PBE0@PBE predicts that BaHfTe3 (#62) has a calculated energy gap of 1.50 eV.
GGA-PBE gives RuCuAl4 (#166) a calculated energy gap of 0.00 eV.
GGA-PBEsol predicts that the (100) surface plane of β-InGaO3 (film thickness 6.3 Å) has a calculated energy gap of 1.99 eV. Experiment gives bulk InGaO3 (β-Ga2O3 type, C2/m) a band gap of 3.3 eV (approximate).
PBE+D3(BJ) predicts that InAl2P3 (#36) has a calculated energy gap of 1.82 eV.